{"formula": "MgHfZn2", "sg": "Fm-3m", "case": "Li substitutional on Mg, substituted fraction x = 1/8", "xc": "r2SCAN meta-GGA", "DOS within ~0.4 eV of E_F [states/eV per atom]": 0.288}
{"formula": "La6PdPt3Ge4", "sg": "C2", "xc": "HSE06 hybrid DFT", "DOS within ~0.4 eV of E_F [states/eV per atom]": 0.573, "ΔH_mix relative to La3Pd2Ge2 (Immm) and La3Pt2Ge2 (Immm) [meV/atom]": 1.324}
{"formula": "Fe2SSe", "sg": "P4mm", "xc": "rev-vdW-DF2", "DOS within ~0.4 eV of E_F [states/eV per atom]": 0.748}
{"formula": "HfAuCu4", "sg": "F-43m", "xc": "GAM", "DOS within ~0.4 eV of E_F [states/eV per atom]": 0.401}
{"formula": "Zr3TaSi2", "sg": "Fmm2", "case": "neutral Si vacancy defect, 36-atom simulation cell", "xc": "DFT (PBEsol)", "DOS within ~0.4 eV of E_F [states/eV per atom]": 0.554}
{"formula": "TiRh4Zn2Al", "sg": "P4/mmm", "xc": "HSE06 hybrid DFT", "DOS within ~0.4 eV of E_F [states/eV per atom]": 0.192}
{"formula": "La5GeSi2", "sg": "Fmmm", "case": "neutral Si vacancy, 32-atom cell", "xc": "r2SCAN meta-GGA", "DOS within ~0.4 eV of E_F [states/eV per atom]": 1.049}
{"formula": "Mg12In3Ga", "sg": "P4/mmm", "xc": "HISS", "DOS within ~0.4 eV of E_F [states/eV per atom]": 0.342}
{"formula": "NiPdSi", "sg": "P-62m", "xc": "OFR2", "DOS within ~0.4 eV of E_F [states/eV per atom]": 0.330}
{"formula": "TiPdNiSn", "sg": "F-43m", "case": "neutral Ni on the Pd site, 32-atom simulation cell", "xc": "DFT (PBEsol)", "DOS within ~0.4 eV of E_F [states/eV per atom]": 0.674}
{"formula": "Pt2Sn3", "sg": "P63/mmc", "case": "Fe substitutional on Pt, x_Fe = 8.33%", "xc": "DFT (PBEsol)", "remark": "doubtful: differences from other cells or methods may come from unequal k-meshes, smearings or other settings", "DOS within ~0.4 eV of E_F [states/eV per atom]": 0.361}
{"formula": "Sc3ZrGa12", "sg": "P4/mmm", "case": "neutral Sc vacancy defect (site 1 of 2), 32-atom simulation cell", "xc": "HSE06 hybrid DFT", "DOS within ~0.4 eV of E_F [states/eV per atom]": 0.335}
{"formula": "D022 NbAl3", "sg": "I4/mmm", "case": "La substituting for Nb, 1 in 9", "xc": "DFT (PBEsol)", "DOS within ~0.4 eV of E_F [states/eV per atom]": 0.238}
{"formula": "Ni4In6BiSb", "sg": "Amm2", "xc": "DFT (PBEsol)", "DOS within ~0.4 eV of E_F [states/eV per atom]": 0.478, "ω_max(Γ) of the simulation cell [cm-1]": 197.6, "ΔH_mix relative to Ni2In3Bi (Fmm2) and Ni2In3Sb (Fmm2) [meV/atom]": -1.510}
{"formula": "GaAl6P6Sb", "sg": "Cm", "xc": "DFT (PBEsol)", "DOS within ~0.4 eV of E_F [states/eV per atom]": 0.068}
{"formula": "1T-PtSe2", "sg": "P-3m1", "case": "Sb substituting for Pt, 1 in 9", "xc": "HSE06+D3(BJ)", "remark": "doubtful: it relaxed to a cell whose proportions differ from the given one's by over 8%", "DOS within ~0.4 eV of E_F [states/eV per atom]": 0.226}
{"formula": "SrMg4Ag2", "sg": "P42/mnm", "xc": "r2SCAN meta-GGA", "DOS within ~0.4 eV of E_F [states/eV per atom]": 0.406}
{"formula": "Mg5AgZn2", "sg": "Fmmm", "case": "neutral Mg vacancy defect (14-fold site), 32-atom simulation cell", "xc": "DFT-LDA", "DOS within ~0.4 eV of E_F [states/eV per atom]": 0.321}
{"formula": "Ca5SbP2", "sg": "Fmmm", "case": "S substituting for P, 1 in 8", "xc": "DFT (PBEsol)", "DOS within ~0.4 eV of E_F [states/eV per atom]": 0.303}
{"formula": "corundum-type Ti2O3", "xc": "v2-sregTM", "DOS within ~0.4 eV of E_F [states/eV per atom]": 0.566}
{"formula": "Sr2RhAuC", "sg": "P4/mmm", "xc": "r2SCAN meta-GGA", "DOS within ~0.4 eV of E_F [states/eV per atom]": 0.343, "Voigt–Reuss–Hill shear modulus [GPa]": 33.47, "aggregate Young's modulus Y (VRH) [GPa]": 86.36, "second-order elastic constant C11 [GPa]": 114.0, "second-order elastic constant C12 [GPa]": 25.40, "second-order elastic constant C13 [GPa]": 21.38}
{"formula": "LaY2InO", "sg": "P4/mmm", "case": "neutral B in an interstitial position, 30-atom simulation cell", "xc": "HSEsol", "DOS within ~0.4 eV of E_F [states/eV per atom]": 0.475}
{"formula": "TaW3S8", "sg": "Imm2", "case": "neutral W vacancy defect (site 2 of 2), 24-atom simulation cell", "xc": "BEEF-vdW", "DOS within ~0.4 eV of E_F [states/eV per atom]": 0.235}
{"formula": "CrB-type NiB", "xc": "r2SCAN meta-GGA", "DOS within ~0.4 eV of E_F [states/eV per atom]": 0.292}